Simulation summary

Crystal, Symmetry, System, Functional, Remark, Result
Gd-substituted Al0.83Sc0.17N in the rocksalt structure (Gd cation-site fraction 12.5%), -, "fully relaxed, single Al34Sc8Gd6N48 SQS", HSE06 on r²SCAN+rVV10 geometries, the same calculation in r2SCAN+rVV10 missed its lab check, total energy relative to the wurtzite structure 269.5 meV per formula unit
TiSi, "Pnma, no. 62", "site-exchange disorder, degree of long-range order η = 0.90, 1 for perfect order, 0 for a random alloy", r²SCAN on PBEsol geometries, "run without spin, though such a defect may be magnetic", density of states at the Fermi level 0.45 states/(eV atom); total energy per atom referenced to the perfect lattice 0.153 eV per atom
CaF2, Fm-3m, "vacancy of Ca, charge -2, atom: F with 3 Ca at 2.25 Å, 2.6 Å from the defect", r²SCAN, -, F Bader charge q (ground state) -0.83 e; shift in the QTAIM atomic charge of F from its value in the defect-free crystal 0.02 e
bixbyite In2O3, Ia-3, "Mn on In's site, charge 0, spin 2, on the In site with 6 O at a mean 2.19 Å, about C2 symmetry, nucleus: In with 6 O at 2.13 to 2.28 Å, 3.77 Å from the atom with the most spin, mean of 2 alike", HSE06, the isotropic part lacks core polarization, ¹¹⁵In hyperfine A-tensor eigenvalue with the smallest absolute value 9.39 MHz; principal ¹¹⁵In hyperfine coupling constant of intermediate magnitude 9.49 MHz; principal ¹¹⁵In hyperfine coupling constant of largest magnitude 11.2 MHz
(001)-oriented polar orthorhombic Hf0.5Zr0.5O2 film (space group Pca2_1) between two short-circuited IrAl(110) electrodes, -, "8 cation planes in the ordered alloy film, lattice mismatch taken up by straining the CsCl-type IrAl, sharp-interface monodomain model, polarization relative to the cubic fluorite parent", HSE06 band edges on the r²SCAN+rVV10 line-up, this method missed its lab check, electron barrier height for polarization directed away from the interface 2.66 eV; n-type SBH (polarization into the interface) 2.65 eV; EF − EV at the interface that the polarisation points away from 3.12 eV; p-type SBH (polarization into the interface) 3.13 eV
wurtzite GaN alloyed with Lu at 8.33% of the cation sites, -, "(0001) film, -1% biaxial strain, Ga44Lu4N48 SQS cell, homogeneous polarization switching via the h-BN-like structure", r²SCAN, the same calculation in r2SCAN+rVV10 missed its lab check; real films switch at far lower fields, "intrinsic coercive field from the maximum slope of the switching path, forward 43.3 MV/cm; homogeneous-switching coercive field from the path's steepest slope, backward 43.3 MV/cm"
amorphous phase of In-Ga-Zn-O with 3:2:1 cation stoichiometry, -, "In atom (neighbours O at 2.08, 2.13, 2.21, 2.21 and 2.27 Å; nearest metal Zn at 3.30 Å; 5.21 Å from the defect) at an O vacancy holding two H (charge +1; as H2; the missing O was bonded to 2 In, 1 Ga and 1 Zn; nearest metals Ga at 2.0 Å, Zn at 2.6 Å, In at 2.8 Å, In at 3.1 Å and In at 3.6 Å)", LAK on r²SCAN geometries, not checked against measurements; a learned potential made the glass; it may ionize in a larger cell; the isotropic part lacks core polarization; this form is never the stable one in HSE06, ¹¹⁵In Fermi contact hyperfine coupling 383 MHz; ¹¹⁵In hyperfine interaction along the principal axis of weakest coupling 376 MHz; principal value of A(¹¹⁵In) with the second-largest magnitude 377 MHz; principal value of A(¹¹⁵In) with the largest magnitude 396 MHz
near-interface O vacancy in Al2O3/Si(001), -, "1.4 Å into the amorphous Al2O3 from interface 1, the upper (001) face of Si against Al2O3, total charge +1, reaction: H in the O vacancy → the vacancy + H on a nearby anion", HSE06 + transition-state theory with a kT/h prefactor, one path at one site in one model; not checked against measurements, "lg(kf/s⁻¹), ZPE-corrected, at 125 °C -18.9; lg(kf/s⁻¹), ZPE-corrected, at 400 °C -5.7"
amorphous phase of In-Ga-Zn-O with 3:1:2 cation stoichiometry, -, "O atom (bonded to 2 Ga and 1 Zn at 1.83 to 1.94 Å) (the lower in coupling of 2 such), defect-free, melt-quenched sample 4", HSE06 on r²SCAN geometries, such values missed their lab check; a learned potential made the glass, C_Q (e²qQ/h) of ¹⁷O 5.06 MHz
gas-phase dissociative ionization e⁻ + GeCpCl3 → GeCl3 + Cp⁺ + 2 e⁻, -, -, ωB97M-V//ωB97X-D3(BJ), not checked against measurements, thermochemical onset at 0 K 10.86 eV
Nb4N3, "I4/mmm, no. 139", copper interstitial defect, optB86b-vdW on r²SCAN geometries, not checked against measurements, impurity formation energy of Cu with μ_Cu = E_bulk(Cu) 2.71 eV
clean MgO(100), -, "reaction Mg* + CH3OH(g) → Mg(OCH3)* + H* (on O) at a top Mg atom (originally bonded to 5 O), surface area of 1.41 nm² per cell", HSE06-D3(BJ)//r²SCAN+rVV10, not checked against measurements; a state may be metastable, energy of reaction for ligand uptake 0.44 eV
*CH2C(O)CHCHCHC + *O → *CH2C(O)CCHCHC + *OH on Rh(211), -, -, optB88-vdW//rev-vdW-DF2, the same calculation in rev-vdW-DF2 missed its lab check, "ETS − EIS, with the reactants adsorbed separately as the initial state 1.16 eV"
"SiCl4 at the mono-F-terminated Si(111) surface, one F per topmost Si", -, "intact molecule, surface coverage 0.87 nm^-2", RPBE-D3//r²SCAN+rVV10, not checked against measurements; an idealized termination, "adsorption energy, negative when adsorption is favourable -0.25 eV"
oxidative addition RhCl(CO)2(g) + N2H4(g) → Rh(NH2)2Cl(CO)2(g), -, -, ωB97X-D3(BJ), -, "ΔSr(T = 298 K, P = 1 bar) -161.7 J/(mol K); zero-point energy difference (products minus reactants) -1.5 kJ/mol"
amorphous-phase Sc2O3, -, "reaction Sc-O + H2O → Sc-OH + H-O of one molecule with one Sc-O bond, attack at the Sc of one ScO6 unit, on a typical 2.14 Å bond whose leaving O is shared by 4 Sc at 97°, 98° and 118° to it", PBE0-D3(BJ) on r²SCAN+rVV10 geometries, a learned potential made the glass; the attacked bond doesn't fully break, calculated supercell bandgap at the Γ point in the transition state 5.71 eV; calculated Γ-point electronic gap of the cell in the reaction's final state 5.62 eV